Calculated properties

## bond scission in HCHO* yielding HCO* + H* on hexagonal MoSi<sub>2</sub>(10-11) terminated by Si atoms
optB88-vdW//rev-vdW-DF2 results
remark: the same calculation in rev-vdW-DF2 missed its lab check
activation barrier relative to the adsorbed reactant: 1.01 eV
transition-state energy referenced to the vapour-phase reactant: -0.89 eV

## dissociative electron capture by gaseous CHFClBr to give CHFBr⁻ and atomic chlorine
PBE0-D3(BJ)//ωB97X-D3(BJ) results
remark: not checked against measurements
thermodynamic energy threshold E<sub>thr</sub> at 0 K: 2.20 eV

## 4H-SiC, Cr<sub>Si</sub>, 4H polytype, hexagonal (h) Si site, neutral, 2 unpaired electrons
r²SCAN + T-matrix results
remark: not checked against measurements; leaves out scattering by the defect's spin or reorientation
ν<sub>res</sub> for phonon scattering: 6.6 THz

## dehydrated amorphous SiO<sub>2</sub> with strained, exposed Si sites and 1.4 free OH/nm², P atom (in C4H10O3P; bonded to 3 O and C) of reacted BuPO3H2 (split into C4H10O3P (on Si) and H (on O)), coverage 0.69 per nm²
r²SCAN ΔSCF on r²SCAN+rVV10 geometries results
remark: not checked against measurements; one small patch, and a learned potential made the glass; the surface is metastable, as it has a lower form; other products may be lower
core-level P 2p3/2 binding-energy shift (relative to P bonded to 3 O and C in gaseous BuPO3H2): 0.40 eV
initial-state part of the P 2p3/2 shift (relative to P bonded to 3 O and C in gaseous BuPO3H2): 1.17 eV
final-state (screening) part of the P 2p3/2 shift (relative to P bonded to 3 O and C in gaseous BuPO3H2): -0.77 eV

## wurtzite AlN [P6<sub>3</sub>mc, #186], Ni<sub>i</sub>
HSE06 hybrid DFT results
remark: a lower state may be missing; this method missed its lab check
most positive stable charge state: 2 e

## amorphous InGaZnO<sub>4</sub> with a low mass density of 5.24 g cm⁻³, Zn atom (bonded to 3 O at 1.84 to 1.90 Å), defect-free, quenched sample 4
r²SCAN with semicore states results
remark: such values missed their lab check; a learned potential made the glass
zinc-67 quadrupolar coupling C_Q: 56.1 MHz

## N on O's site in a stack of amorphous Al2O3 between Mo(110) electrodes with 6.2 more O per nm², 9.0 Å from the electrode's outer plane at interface 1, in the amorphous Al2O3, at a site bonded to 3 Al, 8.9×10¹³ per cm²
LAK results
remark: one site in one model
defect charge state q at the Fermi level of the electrode: -1 e
ΔN<sub>Bader</sub> of the electrode due to the defect (positive for electrons gained): -0.46
net Bader charge of the N atom: -2.43 e

## oxygen vacancy in amorphous indium–gallium–zinc oxide (In:Ga:Zn atomic ratio 4:1:1), 174-atom sample no. 4, Fermi level at the conduction band minimum, against ½O2
r2SCAN meta-GGA results
remark: a learned potential made the glass; not checked against measurements; corrected for the glass's own relaxation
combined formation (lowest) and long-range migration energy, E<sub>f</sub> + E<sub>b</sub>, in the +2 charge state: 2.39 eV